First-principles data

PBE0-D3(BJ)//ωB97X-D3(BJ) gives the gas-phase dissociation Co(MeCp)(C4H6) → Co(C4H6) + MeCp (ligand: butadiene) (remark: not checked against measurements; the double hybrid and the other functionals disagree; a ground state's spin is unsure) a bond dissociation energy at 0 K of 3.63 eV.
PBE0-D3(BJ)//ωB97X-D3(BJ) gives the gas-phase dissociation InCl2(hfac) → InCl(hfac) + Cl (hfac: hexafluoroacetylacetonato) (remark: not checked against measurements) a bond dissociation energy at 0 K of 3.79 eV.